Calculated properties

Q: What does PBEsol give for Ga3PNSb (space group Cm) (remark: doubtful: the cell and its end members may not have kept one structure)?
A: The Ga₃P₂Sb–Ga₃N₂Sb mixing energy (Cm endmembers as reference) is 149.5 meV/atom.